Simulation summary

formula; symmetry; case; method; remark; result
Sn3PbO4; -; nanosheet, uniaxially strained in-plane by +1.6%, normal to a shortest lattice vector, remaining dimensions unchanged; PET-MAD-S 1.6 (machine-learned potential); -; lowest optical-branch frequency at the BZ center (negative for an imaginary mode) 62.64 1/cm
PbGe7; #156; -; GFN1-xTB (tight binding); -; lowest optical-branch frequency at the BZ center (negative for an imaginary mode) 27.77 1/cm
In2AlN2As; P3m1; -; DFT (PBEsol); -; density of states N(E) averaged over approximately E_F ± 0.2 eV 0.223 states/eV per atom
NiAg; #166; +1.5% uniaxial deformation along [0001]; WC; -; average Fermi velocity 3.092 10⁵ m/s
CdMnSeTe; R3m; -1% uniaxial strain along [0001]; SCAN; not the ground state; net spin moment 1.25 μB per atom
ordered Mg0.5Zn0.5O; #123; biaxially strained by +1.5% in the (001) plane; PET-OMat-S+D3(BJ) (machine-learned potential); without LO-TO splitting; top zone-centre optical mode 528 1/cm
ordered Mo0.5W0.5Te2; #12; -1% uniaxial deformation along [010]; rVV10; doubtful; electron effective mass m* 0.51 m₀
Cd3Zn3STe5; Cm; -1% biaxial strain in the (001) plane; Stillinger-Weber (force field); -; atomic volume 29.0 Å^3/atom